According to PBEsol, a (110) slab of ZnRh2B (Cmcm) (13.9 Å thin film) has a calculated band gap of 0.00 eV.
At the HSE06 level, InCd2CuS4 (Fmm2) shows a reflectance (589 nm) of 24.82 %, an index of refraction at 589 nm of 2.909, an imaginary part of the refractive index at 589 nm of 0.446, an index of refraction at 193 nm of 2.858 and an imaginary part of the refractive index at 193 nm of 1.399.
At the BEEF-vdW level, the (001) surface of CoNi2 (I41/amd) (10.3 Å film) shows an E_vac − EF of 4.87 eV.
According to PBEsol, Sn substituting for Bi in Sr3Bi2 (R-3c) (1 in 12) has a total spin moment ms of the cell of 1 Bohr magnetons and a largest local magnetic moment (spin contribution) of 0.318 Bohr magnetons.
According to PBEsol, Zr3CAs (Cmcm) has a lowest optical-branch frequency at the BZ center (negative for an imaginary mode) of 117.0 cm⁻¹.
At the HISS level, the neutral v_Au defect in Au2Nb (I4/mmm) (27-atom supercell) shows a density of states within about 0.4 eV of the Fermi energy of 0.559 states/eV per atom.
According to HISS+SOC, a thin film exposing the (010) face of Pd3MgP (approximately 8 Å thick, indexed in the unit cell of the ordered structure) has an E_vac − EF of 4.59 eV.
At the r2SCAN level, a (010) slab of AgRb2Cl7 (C2/m) (13.7 Å thin film) shows an EA of 6.34 eV.
At the optB88-vdW level, Sc substituting for Ti in Ti3Ni2Au3 (P-62m) (1 in 9) (remark: doubtful: the average over energy may be far from the value at the Fermi level itself, and can even change the other way) shows a density of states within about 0.4 eV of the Fermi energy of 0.843 states/eV per atom.
At the r²SCAN+SOC level, the neutral v_Ti defect (next to 3 C) in Ti3CAsN (P-3m1) (48-atom supercell) shows a density of states within about 0.4 eV of the Fermi energy of 0.367 states/eV per atom.
At the mBEEF level, a (001) slab of VZrGe (I4/mmm) (14.4 Å thin film) shows a density of states within about 0.2 eV of the Fermi energy of 0.531 states/eV per atom.
According to LDA, a (010) slab of Al2Ti (Pmmn) (9.4 Å thin film) has an E_vac − EF of 4.02 eV.
According to r²SCAN+rVV10, a (100) slab of Cu2GeSSe2 (Cmc21) (5.8 Å thin film) has an EA of 4.33 eV.
At the r2SCAN level, Cl substituting for O in ZrTi2PdO (I4/mcm) (1 in 6) shows a density of states within about 0.4 eV of the Fermi energy of 0.801 states/eV per atom.
According to PBEsol, the Lu_Y defect (12-fold site) in Cu4Y3Si4 (C2/m) (1/9 substitution) has a lattice constant a of 7.651 angstrom, a lattice parameter b of 13.50 angstrom, a lattice constant c of 4.083 angstrom, an average distance from the impurity site to the 12 nearest atoms of 2.915 angstrom and a relative change in mean atomic volume of -0.544 %.
At the HSE06+D3 level, a sheet of BiSb5SeTe8 (Cm) (1 layer) shows a ⟨dNN⟩ of 2.957 angstrom, a height difference Δz between the highest and lowest atoms of 7.459 angstrom, a lattice constant a of 4.231 angstrom and a lattice parameter b of 22.04 angstrom.